Simulation summary

[DFT (r2SCAN)] BaAu6Sn8 (space group No. 148): principal component of the electric field gradient at the gold site = 13.0 ×10²¹ V/m², EFG asymmetry (Au) = 0.29
[r2SCAN+rVV10] Pna21 MgSiN2(010) on P3221 SiO2(10-10): shortest interatomic distance across the interface = 1.67 angstrom
[r2SCAN+rVV10] CeYO2I2 (space group No. 99): calculated monolayer band gap = 0.78 eV
[r2SCAN + spin-orbit coupling] pertechnetyl fluoride (space group No. 14), hole carriers (remark: The holes are so heavy that they may hop rather than move in bands, which the calculation assumes): maximum S²σ/τ at 600 K = 16 ×10¹⁰ W/(m K² s), maximum S²σ/τ at 900 K = 16 ×10¹⁰ W/(m K² s)
[r2SCAN+rVV10] Pd (111)/rutile-type TiO2 (100) (remark: this method failed a lab check: a work of adhesion's change between two substrates): ideal work of separation = 0.88 J m⁻², W_adh (upper limit 2 × metal surface energy) = 0.88 J m⁻², θ_c = 122 degrees
[r2SCAN + spin-orbit coupling] Mn2Ir (space group No. 62): Ir orbital moment for magnetization along the b axis = -0.035 Bohr magnetons, orbital contribution to the Ir magnetic moment with spins oriented along the a axis = -0.012 Bohr magnetons
[DFT (r2SCAN)] Ba3Sc2O5F2 (space group I4/mmm): conduction-band polaron mass = 1.3 m_e
[DFT (r2SCAN)] Ca8RhAu2 (space group C2/m): EFG asymmetry (Rh) = 0.13, principal component of the electric field gradient at the gold site = -2.52 ×10²¹ V/m², EFG asymmetry (Au) = 0.46, magnitude of the Au quadrupole coupling constant = 33.3 MHz, highest NQR transition frequency for Au = 17.2 MHz
[r2SCAN + spin-orbit coupling] Ti4MnPd (space group No. 123): orbital moment of Mn for c-axis magnetisation = 0.012 Bohr magnetons, orbital contribution to the Mn magnetic moment with spins oriented along the a axis = 0.011 Bohr magnetons
[r2SCAN with HSE06 band edges] NaBaP3O9 (space group No. 19), N at the O position, 4a site (0.08, 0.4, 0.78), most favorable growth conditions for the defect: E_form (E_F at midgap) = 1.08 eV
[r2SCAN+U+rVV10] K2EuCuCl6 (space group No. 2): saturation magnetic polarisation J_s = 0.27 T, DOS spin polarization at E_F = 100 %
[r2SCAN with HSE06 band edges] Ca2GeSiN4 (space group No. 82), Al at the Ge position, assuming phase equilibrium with the bulk decomposition products: E_form (E_F at midgap) = 0.53 eV
[DFT (r2SCAN)] Pd3Pt3Ge2 (space group No. 47): EFG asymmetry (Ge) = 0.78
[r2SCAN + spin-orbit coupling] Mn2CrTe6 (space group No. 162): anisotropy constant K = 0.48 MJ/m³
[DFT (r2SCAN)] BiMg2SbO6 (space group No. 146): hole effective mass including the polaron correction = 10 m_e
[r2SCAN + spin-orbit coupling] YV2Pd9 (space group No. 123): orbital moment of V for c-axis magnetisation = -0.002 Bohr magnetons, orbital contribution to the V magnetic moment with spins oriented along the a axis = 0.004 Bohr magnetons